| compound | space group | system | functional | electron affinity [eV] |
|---|---|---|---|---|
| (1 1 0) cubic AlLiRb2H6 surface | Fm-3m | 8.4-Å-thick slab | HISS | 1.86 |